Relaxed structures from a DFT study of Zr on La's site next to a vacancy of O in La2O3 (P-3m1); on the O site with 4 La at 2.37 to 2.45 Å

They can include metastable forms, forms that only their symmetry keeps from distorting, and reference structures, such as a clean host or a free molecule. Many lattices were held, and may come from another functional. Learned potentials proposed many of the starting structures, and made any amorphous part.

A supercell with the defect (47 La, 71 O and 1 Zr atoms, charge +3), relaxed in r2SCAN:
119
Lattice="0 13.6321 0 11.8057 -6.816 0 0 -6.816 -12.254" pbc="T T T"
O 3.976 -6.859 -12.205
O 7.887 -6.763 -12.203
O 11.789 -6.764 -12.203
O 5.831 -3.425 -12.196
O 3.895 -0.044 -12.204
O 2.041 3.391 -12.197
La 5.995 -7.922 -10.774
La 3.903 -4.61 -10.774
La 7.807 -4.485 -10.771
La 1.878 -1.108 -10.776
La 3.968 2.209 -10.772
La 0.062 2.33 -10.77
La 11.76 -11.406 -10.717
La 9.838 -7.803 -10.747
La 5.746 -1.212 -10.744
La 9.838 -1.112 -10.719
La 7.915 2.225 -10.716
La 2.126 5.605 -10.744
O 7.951 -9.111 -10.133
O 11.724 -9.11 -10.134
O 1.928 -5.752 -10.121
O 5.89 -5.674 -10.084
O 9.837 -5.551 -10.147
O 3.795 -2.324 -10.114
O 7.815 -2.194 -10.13
O 1.981 1.142 -10.084
O 5.942 1.064 -10.12
O 4.078 4.494 -10.113
O 0.056 4.622 -10.13
O 9.837 1.095 -9.915
O 5.994 -7.926 -8.292
O 9.838 -7.879 -8.318
O 3.91 -4.565 -8.308
O 7.829 -4.496 -8.308
O 5.792 -1.188 -8.314
O 1.877 -1.111 -8.293
O 0.04 2.32 -8.308
O 3.96 2.251 -8.307
O 2.079 5.627 -8.315
O 0.004 -4.554 -8.237
O 9.838 -1.217 -8.205
O 7.867 2.261 -8.236
La 11.765 -9.12 -7.685
La 5.866 -5.66 -7.665
La 9.837 -5.605 -7.677
La 7.792 -2.228 -7.681
La 2.002 1.156 -7.667
La 7.91 4.511 -7.683
La 0.079 4.589 -7.681
La 3.821 -2.291 -7.641
La 5.906 1.094 -7.643
La 9.837 1.082 -7.573
La 4.051 4.526 -7.64
La 1.965 7.909 -7.645
O 7.803 -0.054 -6.155
O 0.068 6.762 -6.155
O 1.972 -3.379 -6.111
O 3.879 -0.016 -6.107
O 5.9 3.435 -6.112
O 9.837 3.507 -6.1
O 3.992 6.801 -6.109
O 8.051 -6.689 -5.974
O 11.625 -6.687 -5.976
O 5.922 -3.445 -6.049
O 1.949 3.372 -6.049
O 9.838 -3.63 -5.943
La 9.838 -8.008 -4.763
La 7.791 -4.502 -4.75
La 0.079 2.313 -4.752
La 3.933 -4.543 -4.591
La 9.836 -1.178 -4.599
La 1.966 -1.13 -4.593
La 5.882 -1.134 -4.597
La 3.937 2.273 -4.591
La 7.851 2.275 -4.604
La 1.986 5.682 -4.597
La 5.907 5.686 -4.593
La 0.022 9.092 -4.605
O 9.838 1.101 -3.992
O 7.893 4.542 -3.952
O 11.783 4.542 -3.953
O 3.906 -2.263 -3.912
O 7.858 -2.28 -3.944
O 1.961 1.148 -3.929
O 5.904 1.136 -3.936
O 0.011 4.536 -3.945
O 3.964 4.554 -3.912
O 1.968 7.952 -3.936
O 5.91 7.963 -3.929
O 11.44 -4.75 -2.393
O 8.236 -4.75 -2.393
O 9.838 6.106 -2.405
O 7.883 2.316 -2.15
O 11.793 2.315 -2.151
O 5.94 -1.165 -2.133
O 9.837 -1.173 -2.114
O 1.931 -1.123 -2.095
O 3.894 2.249 -2.135
O 1.929 5.652 -2.134
O 5.94 5.693 -2.095
O 3.978 9.065 -2.134
La 7.889 -2.389 -1.558
La 11.784 -2.389 -1.559
La 1.856 1.168 -1.556
La 7.963 4.628 -1.567
La 11.713 4.627 -1.569
La 6.014 7.984 -1.554
La 3.937 -2.278 -1.501
La 5.901 1.134 -1.507
La 9.837 1.135 -1.527
La 3.932 4.539 -1.502
La 1.971 7.952 -1.506
Zr 9.838 -5.679 -1.328
O 11.419 -6.601 -0.151
O 8.257 7.031 -0.15
O 9.838 -3.863 -0.138
O 6.12 -3.54 -0.146
O 1.75 3.277 -0.146
O 9.837 3.669 -0.145
